## In4SbAs2P [P-42m]
the study of doping limits (r2SCAN, against HSE06's band edges) results
p-type Fermi-level pinning energy above the valence-band maximum: -0.50 eV
n-type doping limit below the conduction band minimum: -1.24 eV

## Ba2Bi2O5 [Pnma]
the study of doping limits (r2SCAN, against HSE06's band edges) results
p-type Fermi-level pinning energy above the valence-band maximum: 0.71 eV
n-type doping limit below the conduction band minimum: 0.08 eV

## ordered InSb₀.₂₅As₀.₂₅P₀.₅ [I4̄2m]
the study of doping limits (r2SCAN+rVV10, against HSE06's band edges) results
p-type Fermi-level pinning energy above the valence-band maximum: -0.55 eV
n-type doping limit below the conduction band minimum: -0.98 eV

## ordered GaSb₀.₂₅As₀.₅P₀.₂₅ [Pmn2₁]
the study of doping limits (r2SCAN+rVV10, against HSE06's band edges) results
p-type Fermi-level pinning energy above the valence-band maximum: -0.92 eV
n-type doping limit below the conduction band minimum: -0.10 eV